[PBE] MoWSTe3 [P3m1], neutral native S interstitial, calculated in a cell of 24 atoms (remark: doubtful): total spin moment per cell = 0.000 μ_B